Computed values

SiI3At (Pmn2_1) by PET-MAD-S 1.6+D3(BJ) (machine-learned potential) -> lowest ω_opt(Γ) (< 0 if imaginary) 17.06 cm-1